HSEsol predicts that orthorhombic Zn₅Ir₆Ge in #65 has an electronic DOS in a window of about ±0.4 eV centered on the Fermi energy of 0.248 states/eV per atom.
GAM predicts that hexagonal Fe₃Zr₂Si in #194 has an electronic DOS in a window of about ±0.4 eV centered on the Fermi energy of 0.626 states/eV per atom, a spin polarization near EF of -0.98 % and a maximum local spin moment of 1.968 μ_B.
r2SCAN+SOC predicts that a neutral Zn-on-Rh antisite in RhZn7 in Fm-3m (32-atom cell) has an electronic DOS in a window of about ±0.4 eV centered on the Fermi energy of 0.256 states/eV per atom.
DFT-r2SCAN predicts that the neutral neptunium vacancy in tetragonal NpSbTe in #129 (24-site supercell) (remark: doubtful: the run may have ended in a false, metastable or unconverged electronic or spin state) has an electronic DOS in a window of about ±0.4 eV centered on the Fermi energy of 0.695 states/eV per atom, a spin polarization near EF of 66.38 %, a total spin magnetic moment of the cell of 25.42 μ_B and a maximum local spin moment of 3.737 μ_B.